DFT results

PBE run on Si2GeO6 (C222), (001) in-plane biaxial strain of -1.6% finished: longest distance from Ge to its first shell of neighbours = 1.741 Å, strain normal to the (001) plane = 1.949 %
PBE run on SnGeSi2O8 (P2/m), +2.4% biaxial strain in the (001) plane finished: longest distance from Ge to its first shell of neighbours = 1.951 Å, strain normal to the (001) plane = -2.400 %
PBE run on Si4GeSn3 (Cm), -1.2% biaxial strain in the (001) plane finished: longest distance from Ge to its first shell of neighbours = 2.627 Å, strain normal to the (001) plane = 0.958 %
PBEsol run on SnSi2Ge3 (C222) finished: longest distance from Ge to its first shell of neighbours = 2.594 Å
PBE run on NaGe2N3 (Cmc21), -0.75% uniaxial strain along [010] finished: longest distance from Ge to its first shell of neighbours = 1.895 Å, mean transverse strain = 0.185 %
PBE run on SnGeO2S2 (Cmmm) finished: longest distance from Ge to its first shell of neighbours = 2.032 Å
r2SCAN run on Ti2NbGe6 (C222), -1% biaxial strain in the (010) plane finished: longest distance from Ge to its first shell of neighbours = 2.881 Å, strain normal to the (010) plane = 0.437 %
PBE run on CoPt3GeSi3 (Pm), -1.5% uniaxial strain along [100] finished: longest distance from Ge to its first shell of neighbours = 2.689 Å, mean transverse strain = 0.541 %